Calculations on CdPb2SSe2 (I4mm) (biaxial ε_∥ = -1.6%, (001) plane) with rMS-RPBEl yield a N(E) within ~0.2 eV of E_F of 0.045 states/eV per atom.